Simulation summary

monoclinic LiNdP4O12 in C2/c | r2SCAN meta-GGA | shear modulus: 36.0 GPa | Young's modulus: 89.7 GPa | Poisson ratio: 0.25 | density: 3.38 g/cm³ | hydrostatic bulk modulus: 57.1 GPa | universal anisotropy index: 0.58; vs lab value: density 3.43 g/cm³ (monoclinic, from lattice constants)
tetragonal ScNiPtZn in I-4m2 | r2SCAN meta-GGA | electrons per atom (filled shells, Zn 3d): 10 | band centre from the Fermi level (filled shells, Zn 3d): -7.51 eV
CsRbSiSe3 in C2/m | r2SCAN+rVV10 | mean electron mass: 1.10 m_e
Mo2Sb2O11 in R-3m | r2SCAN+rVV10 | quadrupole coupling size (Sb): 52.4 MHz | highest NQR line (Sb): 15.7 MHz
PbMo3(BO3)4 in C2 | r2SCAN+U | mean Bader basin volume (Pb): 20.0 Å³ | mean Bader basin volume (Mo): 12.0 Å³ | mean Bader basin volume (B): 1.5 Å³ | mean Bader basin volume (O): 13.5 Å³
rhombohedral Rb4HgPu3S8 in R-3m | r2SCAN+rVV10 | theoretical band gap with spin-orbit coupling: 0.00 eV
orthorhombic Rh3Pt3Zn2 in Pmmm | r2SCAN meta-GGA | nearest neighbours (Pt–Pt): 2.70 Å | nearest neighbours (Rh–Pt): 2.70 Å | nearest neighbours (Rh–Zn): 2.70 Å
ZnNi2IrO6 in R3 | r2SCAN+U | bulk modulus: 170 GPa
Rb3In3SnO8 in R-3m | r2SCAN meta-GGA | electron mass (in the ab plane): 0.31 m_e | electron mass (along c): 0.43 m_e
monoclinic C11H12O7S in P21/m | HSE06 hybrid DFT | theoretical band gap: 4.49 eV
orthorhombic SrFeF5 in Immm | r2SCAN+U | nearest neighbours (Fe–F): 1.89 Å | nearest neighbours (Sr–F): 2.37 Å
tetragonal Na4PuMo4O16 in I41/a | r2SCAN meta-GGA | nearest neighbours (Mo–O): 1.73 Å | nearest neighbours (Pu–O): 2.34 Å | nearest neighbours (Na–O): 2.35 Å
tetragonal RbBa4Sb3O in I4/mcm | r2SCAN+rVV10 | mean Bader charge (Rb): 0.69 e | mean Bader charge (Ba): 1.32 e | mean Bader charge (Sb): -1.51 e | mean Bader charge (O): -1.45 e
monoclinic NaLiPbSe2 in C2/m | HSE06 hybrid DFT | theoretical band gap: 2.08 eV
trigonal LaAuZnP2 in P3m1 | r2SCAN meta-GGA (remark: elastically unstable) | density: 7.38 g/cm³
rhombohedral AuSn2Te in R-3m | r2SCAN+rVV10 | resistivity times mean free path along worst axis: 11.2 ×10⁻¹⁶ Ω m²
triclinic Ni2Mn3Ti(PO4)6 in P1 | r2SCAN+U | bulk over shear modulus: 2.67 | longitudinal sound speed: 7.77 km/s | transverse sound speed: 3.89 km/s | mean sound speed: 4.36 km/s | Debye temperature: 570 K | minimum lattice thermal conductivity: 1.7 W/(m K)
tetragonal ZnPtTaO6 in P42nm | r2SCAN meta-GGA | volume: 11.2 Å³/atom
cubic Li2PdAl in F-43m | r2SCAN meta-GGA | electrons per atom (filled shells, Pd 4d): 9.5 | band centre from the Fermi level (filled shells, Pd 4d): -3.42 eV | electrons per atom (filled shells, Al 3p): 2.5 | band centre from the Fermi level (filled shells, Al 3p): -2.35 eV
monoclinic Ba6AgIn2N in P21/c | r2SCAN meta-GGA | field gradient Vzz (N): -0.56 ×10²¹ V/m² | field gradient's asymmetry (N): 0.32 | quadrupole coupling size (N): 0.279 MHz | highest NQR line (N): 0.231 MHz
monoclinic La2Rh2Zn in C2/c | r2SCAN meta-GGA | volume: 22.0 Å³/atom
Hf2Ni3Ag in P4mm | r2SCAN meta-GGA | permittivity at 633 nm (ε1): 9.5 | permittivity at 633 nm (ε2): 13
orthorhombic CaLaGa4 in Immm | r2SCAN meta-GGA | elastic constant (C44): 41.7 GPa | elastic constant (C55): 41.7 GPa | elastic constant (C66): 57.8 GPa
orthorhombic Ni3Zn2 in Fdd2 | r2SCAN meta-GGA | nearest neighbours (Ni–Zn): 2.41 Å